r²SCAN+rVV10 gives PbCl2-type BaBrCl [Pnma] a cV(298 K) of 0.289 J g⁻¹ K⁻¹. r²SCAN+rVV10 predicts that CuGd2RbSe4 [No. 63] has a cV(298 K) of 0.248 J g⁻¹ K⁻¹. r²SCAN gives Ba3O4P2Se4 [No. 2] a cV(298 K) of 0.313 J g⁻¹ K⁻¹. r²SCAN+U predicts that quadruple perovskite Cu3Fe4LaO12 has a cV(298 K) of 0.514 J g⁻¹ K⁻¹.